compound  case  method  remark  result
amorphous In-Ga-O with In:Ga = 1:5  In atom (with a share of the trapped electrons; neighbours O at 2.09, 2.12 and 2.19 Å; nearest metal Ga at 2.48 Å; 2.64 Å from the defect) at interstitial H (charge -1; as a hydroxyl; nearest metals Ga at 2.3 Å, Ga at 2.4 Å, In at 2.6 Å, Ga at 2.8 Å and Ga at 3.0 Å)  LAK on r²SCAN geometries  such values missed their lab check, which had only other elements; a learned potential made the glass; metals trap two of the electrons, and in HSE06 such forms are almost never as stable as charge +1  nuclear quadrupole interaction constant C_Q(¹¹⁵In) -407 MHz; EFG tensor asymmetry 0.82
gas-phase reaction Nb(OMe)5 + H2O → Nb(OH)(OMe)4 + MeOH  -  r²SCAN-D4//PBE0-D3(BJ)  not checked against measurements; the saddle lies below the separated products; the reactants first form a complex; the barrier from the reactants' complex may be much higher  Δ‡H (one step, 298 K, from separated reactants) -28.3 kJ/mol
Cl-doped β-Ga$_{2}$O$_{3}$ (C2/m, 1.67% of O sites substituted, 9.5×10²⁰ cm⁻³)  periodic array of neutral dopants, site beside 3 Ga (1 of them tetrahedral), at the undoped r2SCAN lattice, no spin-orbit coupling  DFT (r2SCAN)  not checked against measurements  ratio of doped to pristine band group velocity at the Fermi level, with supercell folding corrected for 0.99; Bloch spectral weight of the unfolded band at the Fermi level E$_{F}$ 98 %; Cl character of the band at the Fermi surface 0.9 %; contribution of the replaced host atom to the band at the Fermi surface before doping 0.9 %
amorphous SiO$_{2}$ surface with 4.1 OH groups per nm²  band of the O-H stretch of hydrogen-bonded OH bonded to Si (the 2nd highest in wavenumber of 3 such; one mode per cell) at the reacting site after the step O-H* + SiMe3(NMe2) → O-SiMe2(NMe2)* + CH4, cell covering 1.5 square nanometres  DFT (PBEsol)  such values missed their lab check in r2SCAN+rVV10; one small patch, and a learned potential made the glass; the product may have lower forms  harmonic wavenumber 2952 cm^-1
clean Ge(001)-2×1  reaction SiH2Cl2(g) → SiHCl2* + H* (dissociative adsorption; SiHCl2 goes to the P atom and H to the Ge atom) at the two atoms of one dimer (bare Ge and bare P), 2.56 nm² cell  RPBE//r²SCAN+rVV10  r2SCAN+rVV10 missed its lab check on barriers  activation barrier relative to the adsorbed state 0.41 eV; apparent barrier referenced to separated reactants 0.50 eV; activation energy of the reverse reaction 1.14 eV; max(E$_{j}$ − E$_{i}$) over all states i and later states j of the reaction path 0.50 eV
the reaction SiH3SiH2* → SiH3* + SiH2* on Ni/Si-terminated NiSi(111)  -  optB88-vdW//rev-vdW-DF2  not checked against measurements  reaction energy with each species adsorbed separately -0.55 eV
gaseous HfF4(OMe2)⁺  doublet, in loosely held pieces, cation of: (dimethyl ether)tetrafluorohafnium  ωB97X-D3(BJ)  -  Hirshfeld charge of the hafnium atom 1.10 e; minimum Hirshfeld atomic charge q(F) -0.26 e; highest Hirshfeld charge on any F atom -0.24 e; Hirshfeld ρ$_{s}$(Hf) 0.00; Hirshfeld spin population on each F atom 0.00
non-crystalline InGaZnO$_{4}$  O atom (bonded to 2 In, 1 Ga and 1 Zn at 1.86 to 2.40 Å), non-defective cell, melt-quench realization 5  DFT (r2SCAN)  such values missed their lab check; a learned potential made the glass; the sign means little, as η is near 1  C_Q(¹⁷O) -1.85 MHz; EFG tensor asymmetry 0.93